Simulation summary

DFT-PBE run on WTeO₆ in R3̄, neutral vacancy on the W sublattice, under +1% of biaxial strain in the (0001) plane (on the ordered crystal's own axes), 32-atom cell finished: average outward relaxation of the first-neighbor shell around the defect = -0.092 Å, maximum displacement of a host atom from its unrelaxed position = 0.207 Å
PET-OMat-S (machine-learned potential) run on TlInGeCl₃I₃ in R3m finished: formation energy per atom = -0.74 eV per atom
DFT (LDA) run on In4Se3S in P3m1 finished: calculated widest gap in the density of states around E_F = 0.280 eV, calculated HOMO-LUMO gap = 0.280 eV
GFN1-xTB (tight binding) run on MoSi₄C₅ in P3m1, neutral antisite Mo on the Si sublattice (site 2 of 4), 40-atom cell finished: average DOS within approximately ±0.4 eV of the Fermi level = 0.454 states/eV per atom
DFT (LDA) run on alpha-MoO₃, 2D sheet, 1 layer finished: ionization energy = 8.74 eV [observed: MoO3 (Pnma): ionisation energy 9.5 eV]
DFT-PBE run on alpha-cristobalite SiO2 in P41212 finished: electron effective mass m* = 0.54 m₀ [observed: SiO2 (amorphous): electron mass 0.5 m_e (film, tunnelling effective mass, thermally grown thin oxide, Fowler-Nordheim tunnelling)]
DFT-PBEsol run on Sc₃InAlN₅ in I4mm, (1 1 0) slab, 8.9 Å film finished: E_surf = 1.06 J/m^2
DFT-PBE run on ordered Al₀.₇₅Ga₀.₂₅N in P6₃mc (remark: doubtful: it includes the strain energy of another functional's geometry) finished: mixing energy relative to GaN and AlN in the P63mc structure = 0.572 meV atom⁻¹
DFT-PBEsol run on WTiC₂, thin film exposing the (112̄0) face, about 8 Å thick ({110} on the underlying cubic axes) finished: work function = 4.20 eV
PBE+D3(BJ) run on beta-InSe in P6₃/mmc, 2D sheet, 1 layer (remark: without LO-TO splitting) finished: maximum zone-center phonon frequency (no LO-TO splitting) = 226 cm-1
TASK run on ordered Al₀.₅Ga₀.₅P in P4̄m2, Fe at the Al position, 25% Fe (remark: doubtful: the moment doesn't fit the electron count, so bands are partly filled on this k-mesh) finished: total spin magnetic moment of the cell = 4.505 μ_B, largest single-site spin moment (m_max) = 3.236 μ_B
PBE+D3(BJ) run on Sn2S3Se in P3m1, I substituting for S (site 2 of 6), 5.56% I (remark: doubtful) finished: total spin magnetic moment of the cell = 0.317 μ_B, largest single-site spin moment (m_max) = 0.025 μ_B
DFT (r2SCAN) run on HfTi5N6 in P-1, Bi substituting for Ti (site 1 of 3), 1 in 15 finished: average DOS within approximately ±0.4 eV of the Fermi level = 0.395 states/eV per atom
DFT (r2SCAN) run on TiNbC₂ in R3̄m, neutral antisite Ti on the Nb sublattice, 28-atom cell, from the pure elements finished: defect formation enthalpy ΔH_f = -0.72 eV
DFT-PBE run on MgO in Pm3̄n, (0 0 1) slab, 3.8 Å film finished: nearest-neighbor distance averaged over all atoms = 1.935 Å, slab thickness between the outermost nuclei = 2.881 Å, minimum interatomic distance = 1.917 Å
PET-OMat-S (machine-learned potential) run on Ag₃CuSn₂ in Immm finished: K_0 = 71 GPa
DFT-PBE run on InN, (112̄0) slab, 8.8 Å film finished: calculated direct band gap = 0.474 eV [observed: bulk InN (P63mc): band gap 0.69 eV]
PW91 run on Hf₂ZrMoPb₂ in C2/m, neutral antisite Zr on the Pb sublattice, 36-atom cell finished: average DOS within approximately ±0.4 eV of the Fermi level = 0.681 states/eV per atom
DFT-PBEsol run on baddeleyite-type HfO₂, (0 0 1) slab, 10.4 Å film finished: slab thickness between the outermost nuclei = 9.927 Å
hybrid DFT (HSE06) run on alpha-TeO₂, (0 0 1) slab, 11.2 Å film finished: E_vac − E_CBM = 2.61 eV
GFN1-xTB (tight binding) run on CdI2-type PtSe₂, under -1.5% of biaxial strain in the (0001) plane finished: average DOS within approximately ±0.4 eV of the Fermi level = 0.434 states/eV per atom
r2SCAN+D3(BJ)-ATM run on Cs₂SnI₆ double perovskite, (1 1 1) slab, 6.7 Å film finished: E_vac − E_CBM = 5.06 eV
MACE-MPA-0 (machine-learned potential) run on Ga₃NPAs in Cm, (0 1 0) slab, 5.5 Å film finished: E_surf = 0.59 J/m^2
DFT-PBEsol run on RuIr in R-3m, (11-20) surface, 5.4 Å film finished: E_surf = 3.39 J/m^2
DFT (r2SCAN) run on ZrVWC2 in R3m, (11-20) surface, 4.6 Å film finished: work function = 3.44 eV
MACE-MPA-0 (machine-learned potential) run on WMoN in I4₁md finished: volume per atom = 12.2 Å³/atom
DFT-PBEsol run on Sr₄MgZnN₄ in Cmmm, (1 0 0) slab, 5.4 Å film finished: ionization energy = 2.94 eV
optB88-vdW run on SnBiSbTe4 in R3m, sheet, 1 layer (remark: doubtful: it includes the strain energy of another functional's geometry) finished: formation energy per atom = -0.16 eV per atom
DFT-PBE run on Mg₄Ge₂SnSiN₈ in P1 (remark: doubtful) finished: hole effective mass (harmonic mean over directions) = 2.232 m₀
DFT (r2SCAN) run on AgInBr₄ in P2₁/c finished: mass density = 5.097 g/cm^3, nearest-neighbor distance averaged over all atoms = 2.676 Å, lattice constant a = 7.956 Å, lattice parameter b = 6.464 Å, lattice parameter c = 7.769 Å, lattice parameter β (conventional cell) = 117.8 deg
PET-OMAD-S (machine-learned potential) run on Al₃In₃Ga₂N₈ in Cm finished: mixing energy relative to In₃GaN₄ and Al₃GaN₄ in the Pm structure = 53.79 meV atom⁻¹
DFT-PBE run on HfZrSi₂O₈ in I4̄m2, Nb at the Hf position, 1 in 4 (remark: doubtful) finished: ΔE_sub = 3.85 eV